Calculated properties

At the r2SCAN shifted to the HSE06 gap level, monoclinic Na₂Ca₃HfO₆ (C2/m, monoclinic) shows a n_∞ of 1.82, an ε_∞ of 3.33, a n at 589 nm of 1.85, a zero-frequency electronic birefringence Δn(0) of 0.027, a 589 nm birefringence of 0.030 and an Abbe number V_d of 43.

According to r2SCAN shifted to the HSE06 gap, Li2SnS3 (C2/c) has a n_∞ of 2.47, an ε_∞ of 6.12, a n at 589 nm of 2.64, a zero-frequency electronic birefringence Δn(0) of 0.054, a 589 nm birefringence of 0.064 and a photon energy at which the direct absorption coefficient reaches 1 μm⁻¹ of 2.76 eV.

At the r2SCAN shifted to the HSE06 gap level, tetragonal Cu₂InAlS₄ (I4̄, tetragonal) shows a n_∞ of 2.50, an ε_∞ of 6.23, a n at 589 nm of 2.80, a zero-frequency electronic birefringence Δn(0) of 0.014, a 589 nm birefringence of 0.011 and a photon energy at which the direct absorption coefficient reaches 1 μm⁻¹ of 2.12 eV.

At the r2SCAN shifted to the HSE06 gap level, triclinic AcCuIrO₅ (P1̄, triclinic) shows a n_∞ of 2.93, an ε_∞ of 8.57, a n at 589 nm of 3.05, a zero-frequency electronic birefringence Δn(0) of 0.626, a 589 nm birefringence of 1.240 and a photon energy at which the direct absorption coefficient reaches 1 μm⁻¹ of 1.50 eV.

According to r2SCAN shifted to the HSE06 gap, orthorhombic K₂ZnPb (Cmcm, orthorhombic) has a n_∞ of 3.41, an ε_∞ of 11.6, a n at 589 nm of 4.38, a zero-frequency electronic birefringence Δn(0) of 0.819, a 589 nm birefringence of 2.067 and a photon energy at which the direct absorption coefficient reaches 1 μm⁻¹ of 0.82 eV.

At the r2SCAN shifted to the HSE06 gap level, cubic LiBaCl₃ (Pm3̄m, cubic) shows a n_∞ of 1.79, an ε_∞ of 3.22, a n at 589 nm of 1.82, an Abbe number V_d of 44, a photon energy at which the direct absorption coefficient reaches 1 μm⁻¹ of 6.48 eV and a calculated onset energy in excess of the band gap E_g of 0.92 eV.

At the r2SCAN shifted to the HSE06 gap level, monoclinic Bi₂TeO₆ (P2₁/c, monoclinic) shows a n_∞ of 2.03, an ε_∞ of 4.13, a n at 589 nm of 2.08, a zero-frequency electronic birefringence Δn(0) of 0.058, a 589 nm birefringence of 0.064 and an Abbe number V_d of 28.

At the r2SCAN shifted to the HSE06 gap level, Ag2SiS3 (P21/c) shows a n_∞ of 2.38, an ε_∞ of 5.68, a n at 589 nm of 2.51, a zero-frequency electronic birefringence Δn(0) of 0.053, a 589 nm birefringence of 0.060 and a photon energy at which the direct absorption coefficient reaches 1 μm⁻¹ of 2.90 eV.